{"formula": "rutile-type TiO2 with 1 substitutional Ba on the Ti sublattice and 2 interstitial H per 16-formula-unit cell", "case": "space group P1, fully optimized lattice, most stable atomic arrangement found", "xc": "DFT-PBEsol", "remark": "not checked against measurements; the rutile cell is partly reconstructed; the rutile cell can't hold a distortion that may lower it", "computed VBM–CBM gap [eV]": 2.20}
{"formula": "Y–Ti co-doped polar o-phase HfO2 (Pca2_1) with Y on 6.25% and Ti on 3.12% of cation sites, compensated by vacancies on 1.56% of O sites", "case": "fully relaxed Hf29Y2TiO63 supercell, one special quasi-random structure", "xc": "HSE06 on r²SCAN+rVV10 geometries", "remark": "not checked against measurements", "computed VBM–CBM gap (counting any defect levels) [eV]": 4.32}
{"formula": "wurtzite-type AlN", "case": "(0001) epitaxial film, in-plane biaxial strain +2%", "xc": "DFT-r2SCAN", "remark": "the same calculation in HSE06 missed its lab check", "computed VBM–CBM gap [eV]": 4.48}
{"formula": "3-layer stack of α-In2Se3 (fourfold side down) in AbBcA BaAcB AbBcA stacking", "case": "stacking written from the bottom layer up, anion sites capitalized", "xc": "rev-vdW-DF2", "remark": "not checked against measurements; rough, as the gap is nearly or fully closed; a negative gap means that bands overlap", "computed VBM–CBM gap [eV]": -0.08}
{"formula": "180° domain wall of (100) orientation in ZrO2 in its polar orthorhombic Pca2_1 structure", "case": "with the tetragonal pattern reversed and the polar layers in register, strained across the polar axis by -3% along a and 0% along b", "xc": "r²SCAN+rVV10", "remark": "not checked against measurements", "computed VBM–CBM gap (of a single domain, on the supercell's k-mesh) [eV]": 4.42, "computed VBM–CBM gap (with the walls, on the supercell's k-mesh) [eV]": 4.19, "E_VBM − E_VBM(single domain) [eV]": 0.12, "conduction band minimum relative to that of a single domain [eV]": -0.12}
{"formula": "rock-salt-structured MgO with Mg-site Be substitution (1 in 16 f.u.)", "case": "(001) epilayer, biaxial strain +1%, SG Cm", "xc": "DD-PBE0 on r²SCAN+rVV10 geometries", "remark": "not checked against measurements", "computed VBM–CBM gap [eV]": 7.76}
{"formula": "zb-GaN:Ca,Ti with Ca on 8.33% and Ti on 8.33% of cation sites", "case": "fully relaxed Ga40Ca4Ti4N48 supercell, one special quasi-random structure", "xc": "HSE06 on r²SCAN+rVV10 geometries", "remark": "this method missed its lab check", "computed VBM–CBM gap (counting any defect levels) [eV]": 2.79}
{"formula": "rutile TiO2 with 2 La for Ti and 1 O vacancy in 8 formula units", "case": "lowest arrangement found, (110) film clamped to the lattice of SnO2, space group P1", "xc": "r²SCAN+rVV10", "remark": "not checked against measurements; the rutile cell is probably only metastable; the rutile cell is partly reconstructed; for one orientation of the dopants", "computed VBM–CBM gap [eV]": 3.23}
{"formula": "tetragonal Hf0.5Zr0.5O2 (P42/nmc) whose cation sites are 3.12% Y and 3.12% Ga and whose O sites are 1.56% vacant for charge compensation", "case": "fully relaxed Hf15Zr15YGaO63 supercell, one special quasi-random structure", "xc": "DFT-HSE06", "remark": "not checked against measurements; the tetragonal cell is distorted, and is tetragonal only on average", "computed VBM–CBM gap (counting any defect levels) [eV]": 5.79}
{"formula": "antipolar o-ZrO2 (Pbca) with 18.8% Lu cation substitution compensated by 4.69% vacancies on the O sublattice", "case": "fully relaxed Zr26Lu6O61 supercell, one special quasi-random structure", "xc": "DFT (LDA)", "remark": "not checked against measurements; a more distorted form of the stress-free antipolar phase is lower", "computed VBM–CBM gap (counting any defect levels) [eV]": 3.57}
{"formula": "antiparallel HfS2/ZrS2 heterobilayer with AbC AcB stacking (HfS2 on top)", "case": "site order bottom to top, uppercase = anion, coherently strained layers", "xc": "HSE06 on r²SCAN+rVV10 geometries", "remark": "not checked against measurements", "computed VBM–CBM gap [eV]": 1.92}
{"formula": "bilayer of WSSe (Se-W-S from the bottom) on WSSe (S-W-Se from the bottom) in AbA BaB stacking", "case": "stacking written from the bottom layer up, anion sites capitalized", "xc": "HSE06 on r²SCAN+rVV10 geometries", "remark": "not checked against measurements", "computed VBM–CBM gap [eV]": 1.98}
{"formula": "wurtzite Ga0.75Sc0.25N doped with 8.33% In on the cation sites", "case": "fully relaxed Ga32Sc12In4N48 supercell, one special quasi-random structure", "xc": "DFT-HSE06", "remark": "this method missed its lab check", "computed VBM–CBM gap (counting any defect levels) [eV]": 3.31}
{"formula": "anatase TiO2 co-doped with 1 Be and 2 Sb on Ti sites per 8 formula units", "case": "space group P1, fully optimized lattice, most stable atomic arrangement found", "xc": "DD-PBE0 on r²SCAN+rVV10 geometries", "remark": "not checked against measurements", "computed VBM–CBM gap [eV]": 4.02}
{"formula": "t-HfO2:Gd (P42/nmc) with 6.25% Gd on the cation sublattice and 1.56% charge-compensating V_O on the O sublattice", "case": "film constrained in plane to the (111) net of the polar phase, biaxially strained by +1%, own lowest-energy orientation, alloy modeled by one Hf30Gd2O63 SQS", "xc": "DFT-r2SCAN", "remark": "not checked against measurements; the tetragonal cell is distorted, and is tetragonal only on average; 4f levels left out", "computed VBM–CBM gap (counting any defect levels) [eV]": 4.87}
{"formula": "a parallel bilayer of BN in Ab Bc stacking", "case": "at -4% biaxial strain, sites lettered from the bottom, anions in capitals", "xc": "HSE06 on r²SCAN+rVV10 geometries", "remark": "not checked against measurements; the conduction edge is a shallow state that may depend on the vacuum's width", "computed VBM–CBM gap [eV]": 5.61}
{"formula": "Sr4Ti3O10:La,Al (RP structure, 2 La_Sr and 2 Al_Ti per 2 f.u.)", "case": "space group C2, fully optimized lattice, most stable atomic arrangement found", "xc": "DD-PBE0 on r²SCAN+rVV10 geometries", "remark": "not checked against measurements", "computed VBM–CBM gap [eV]": 3.71}
{"formula": "anatase TiO2", "case": "(001) film at +1% biaxial strain, space group I41/amd", "xc": "DD-PBE0 on r²SCAN+rVV10 geometries", "remark": "not checked against measurements", "computed VBM–CBM gap [eV]": 3.39}
{"formula": "an NbOI2-type monolayer of NbOCl2", "case": "at -2% strain along the halogen-bridged axis with the other axis held, relaxed from a polar start", "xc": "HSE06 on r²SCAN+rVV10 geometries", "remark": "not checked against measurements", "computed VBM–CBM gap [eV]": 1.84}
{"formula": "wurtzite GaN doped with 8.33% Y on the cation sites", "case": "(0001) film, ε_xx = ε_yy = +2%, single SQS cell (Ga44Y4N48)", "xc": "DFT (LDA)", "remark": "the same calculation in HSE06 missed its lab check", "computed VBM–CBM gap (counting any defect levels) [eV]": 1.84}
{"formula": "wurtzite Al0.67Sc0.33N with Be on 2.08% of the cation sites and O on 2.08% of the anion sites", "case": "fully relaxed Al31Sc16BeN47O supercell, one special quasi-random structure", "xc": "DFT-HSE06", "remark": "this method missed its lab check", "computed VBM–CBM gap (counting any defect levels) [eV]": 4.60}
{"formula": "V-doped monoclinic HfO2 (P21/c) with 12.5% of cation sites doped and charge-compensating cation vacancies on 3.12% of cation sites", "case": "fully relaxed Hf27V4O64 supercell, one special quasi-random structure", "xc": "HSE06 on r²SCAN+rVV10 geometries", "remark": "not checked against measurements", "computed VBM–CBM gap (counting any defect levels) [eV]": 3.49}
{"formula": "a parallel bilayer of WS2 in AbA BcB stacking", "case": "at +4% biaxial strain, sites lettered from the bottom, anions in capitals", "xc": "HSE06 on r²SCAN+rVV10 geometries", "remark": "not checked against measurements", "computed VBM–CBM gap [eV]": 0.93}
{"formula": "wurtzite GaN doped with 33.3% Sc on the cation sites", "case": "(0001) epitaxial film, biaxial strain of +2%, alloy modelled by one Ga32Sc16N48 SQS, spatially uniform P reversal passing through hexagonal BN-like layers", "xc": "HSE06 on r²SCAN+rVV10 geometries", "computed VBM–CBM gap (at the transition state) [eV]": 3.04}
{"formula": "calcium- and silicon-codoped wurtzite AlN, with 12.5% and 12.5% of cation sites occupied, respectively", "case": "stress-free, single Al36Ca6Si6N48 special quasirandom structure, lowest-barrier path found without constraints for polarization reversal in 48 formula units", "xc": "HSE06 on r²SCAN+rVV10 geometries", "computed VBM–CBM gap (at the transition state) [eV]": 3.78}
{"formula": "molybdenum fluoride (MoF5)", "sg": "No. 12", "xc": "rev-vdW-DF2", "remark": "has imaginary modes; open d shells are described poorly without a U; on a k-mesh that can miss the band edges", "computed VBM–CBM gap [eV]": 0.27}
{"formula": "antipolar orthorhombic ZrO2 (Pbca) with 3.12% of the cations replaced by Gd and 1.56% of the anions by F", "case": "fully relaxed Zr31GdO63F supercell, one special quasi-random structure", "xc": "HSE06 on r²SCAN+rVV10 geometries", "remark": "not checked against measurements; 4f levels left out", "computed VBM–CBM gap (counting any defect levels) [eV]": 5.46}
{"formula": "zb-AlN:Sr,Sn with Sr on 4.17% and Sn on 4.17% of cation sites", "case": "fully relaxed Al44Sr2Sn2N48 supercell, one special quasi-random structure", "xc": "DFT-r2SCAN", "remark": "the same calculation in HSE06 missed its lab check", "computed VBM–CBM gap (counting any defect levels) [eV]": 2.23}
{"formula": "o-ZrO2 (Pca21) with Ge on 12.5% of cation sites in a clustered arrangement", "case": "Zr28Ge4O64 supercell, zero stress", "xc": "HSE06 on r²SCAN+rVV10 geometries", "remark": "not checked against measurements", "computed VBM–CBM gap (counting any defect levels) [eV]": 5.33}
{"formula": "rutile TiO2 supercell (16 formula units) with 1 La substituting for Ti and 1 F for O", "case": "most stable configuration found, cell and ions fully relaxed, Cm symmetry", "xc": "DD-PBE0 on r²SCAN+rVV10 geometries", "remark": "not checked against measurements; the rutile cell is partly reconstructed; the rutile cell can't hold a distortion that may lower it", "computed VBM–CBM gap [eV]": 3.26}
{"formula": "wurtzite GaN, 180° domain wall, (11-20) wall plane", "case": "armchair-type inversion domain boundary, (0001) biaxial strain -2%", "xc": "r²SCAN+rVV10", "remark": "not checked against measurements; small changes of the gap are unreliable", "computed VBM–CBM gap (of a single domain, on the supercell's k-mesh) [eV]": 2.44, "computed VBM–CBM gap (with the walls, on the supercell's k-mesh) [eV]": 2.52, "E_VBM − E_VBM(single domain) [eV]": -0.02, "conduction band minimum relative to that of a single domain [eV]": 0.06}
{"formula": "rutile TiO2 codoped with 1 Al_Ti and 1 Ta_Ti per 8 f.u.", "case": "lowest-energy configuration found, (101) film coherently strained to RuO2, space group P1", "xc": "DD-PBE0 on r²SCAN+rVV10 geometries", "remark": "not checked against measurements; for one orientation of the dopants", "computed VBM–CBM gap [eV]": 3.38}